Calculated properties

r²SCAN run on calcium sulphite (CaSO3) (space group Ama2, orthorhombic) finished: energy above hull (E_hull) = 142 meV per atom, atomization energy per atom = 4.97 eV atom⁻¹, calculated density = 2.86 g/cm3
r²SCAN run on As3 Ge1 Pd4 Sr2 (space group P-4m2, tetragonal) (remark: metallic, and in good metals electrons carry most of the heat) finished: K/μ = 3.26, longitudinal speed of sound = 4.22 km/s, S-wave velocity V_S = 1.97 km/s, mean sound velocity v_m = 2.22 km/s, T_D = 244 K, minimum lattice contribution to the thermal conductivity = 0.62 W/m-K